Simulation summary

r2SCAN meta-GGA gives the (110) surface of zinc-blende GaP (F-43m) (5.8 Å film) a conduction band minimum below the vacuum level of 4.96 eV. As measured, the (110) surface of GaP (F-43m) has an electron affinity of 3.45 eV (single crystal, (110) face, cleaved surface, approximate preliminary value, photoemission). PBE+D3(BJ) gives a 2D form of ordered W0.5Mo0.5Se2 (#12) (N = 2 layers) (remark: doubtful) a CBM effective mass of 1.09 m_0. DFT (PBE) predicts that S incorporated on the Cl sublattice (S_Cl) in lithium chloride (LiCl) (#71) (doped at 1 in 27, biaxially strained by +1.5% in the (110) plane) (remark: doubtful: it includes the strain energy of another functional's geometry) has a substitution energy E_sub of 3.33 eV. DFT (PBEsol) gives Pt2BiP3 (#4) an enthalpy of formation of -0.46 eV per atom. HSE06@PBE gives a sheet of Pb3GeSe4 (remark: doubtful) an ionization energy of 4.62 eV. WC predicts that the (010) surface of ordered GeSe0.5Te0.5 (#8) (6.1-Å-thick slab) has a conduction band minimum below the vacuum level of 4.23 eV. revPBE+D3(BJ) predicts that the (010) surface of SnGeSi (#8) (4.2 Å layer with hydrogen surface passivation) has a conduction band minimum below the vacuum level of 2.98 eV. DFT (PBEsol) gives SiGe2C (#115) an a of 3.566 Å, a c of 5.161 Å, a ρ of 4.691 g/cc, an average nearest-neighbor distance of 2.146 Å, a mean bond length at the Ge site for 2-fold coordination of 2.085 Å and a mean bond length at the Si site for 2-fold coordination of 2.329 Å. PET-MAD-S 1.6 (machine-learned potential) predicts that neutral interstitial B (B_i) in ZrNb3B8 (#191) (vs. pure elements, 24 atoms/cell) has a ΔE_f of 5.17 eV. DFT (PBE) predicts that CoRh2Ir (#25) has a ρ of 13.94 g/cc, an average nearest-neighbor distance of 2.655 Å, an a of 2.698 Å, a cell parameter along the b axis of 4.314 Å, a c of 4.678 Å and a mean bond length at the Co site for 12-fold coordination of 2.677 Å. revPBE gives the (010) surface of TiNbSiGe (Cm) (9.1 Å film) an average DOS within approximately ±0.2 eV of the Fermi level of 0.533 states/eV per atom. r²SCAN+SOC gives the (100) surface of HfZrN (#31) (4.9-Å-thick slab) (remark: doubtful: it includes the strain energy of another functional's geometry) a surface formation energy of 2.40 J/m^2. DFT (PBEsol) gives Ge6Si5C (#156) an a of 3.802 Å and a c of 18.91 Å. r²SCAN+D3(BJ) gives a sheet of TaSTe (R3m) (2 layers) an energy of cleavage of 0.48 J/m^2. r2SCAN meta-GGA predicts that Al incorporated on the Si sublattice (Al_Si) (site 3 of 5) in Si5C (#187) (1 in every 30 substituted) has an a of 3.567 Å, a c of 18.24 Å, a mean distance between the dopant and its 4 nearest neighbours of 2.355 Å and a lattice volume change on a per-atom basis of 0.395 %. PET-MAD-S 1.6 (machine-learned potential) gives Ag substituting for Zn in Li4Zn4AsP3 (P-43m) (1 in 8) a substitution energy E_sub of 1.13 eV. DFT (PBEsol) gives the (001) surface of zirconium digermanide (ZrGe2) (#63) (5.7-Å-thick slab) a surface formation energy of 1.54 J/m^2. DFT (PBE) gives ordered Sn0.5Ge0.5O2 (#14) an a of 4.961 Å, a cell parameter along the b axis of 4.957 Å and a c of 4.980 Å. DFT-LDA predicts that the (11-20) surface of Si3Ge2Sn (#156) (8.1 Å layer with hydrogen surface passivation) has a conduction band minimum below the vacuum level of 3.27 eV. PBE+D3(BJ) predicts that ordered PtSe1.5Te0.5 (#156) has an a of 3.849 Å, a c of 9.707 Å, a ρ of 10.06 g/cc, an average nearest-neighbor distance of 2.568 Å and an average interlayer spacing of 9.707 Å. DFT (PBE) predicts that monoclinic InGaO3 has an a of 13.20 Å, a cell parameter along the b axis of 3.265 Å and a c of 6.087 Å. DFT-LDA predicts that a neutral H interstitial in PbTiO3 (P4mm) (30-atom cell) has a maximum host-atom displacement Δr_max of 0.232 Å. SevenNet-l3i5 (machine-learned potential) gives VWSi4 (#12) (remark: without LO-TO splitting) a top zone-centre optical mode of 432 cm⁻¹. DFT (PBE) predicts that fcc aluminium has an a of 4.042 Å. Experimentally, Al (Fm-3m) has a = 4.05 Å (298 K, 99.996% purity).